{"compound": "V3Mn4NaO12", "space_group": "Im-3, No. 204", "method": "PBE+U", "unit-cell parameter a [Å]": 7.483}
{"compound": "SnNaHBr2", "space_group": "P4/mmm, No. 123", "method": "PBE", "ΔE_f [eV atom⁻¹]": -0.64}
{"compound": "Cd2CaAs2", "space_group": "P-3m1, No. 164", "system": "-1.5% (0001) biaxial strain, out-of-plane dimension fixed", "method": "SevenNet-0 (machine-learned potential)", "lowest q = 0 optical phonon frequency ν_opt (minus sign if imaginary) [1/cm]": 59.84}
{"compound": "AlGa4InN6", "space_group": "Cm, No. 8", "method": "PET-OMat-S (machine-learned potential)", "atomic volume [A^3/atom]": 12.2}